Computed values

Calculations on gaseous MoSCl⁺ (triplet, cation of: chlorosulfidomolybdenum) with ωB97X-D3(BJ) yield a r(Mo-S) of 2.022 angstrom, a r(Mo-Cl) of 2.183 angstrom and a Cl–Mo–S valence angle of 111 degrees.